Calculated properties

copper dialuminide (space group I4/mcm) | RPBE on rescaled r²SCAN geometries | bulk density of states at the Fermi level: 0.335 states/(eV atom)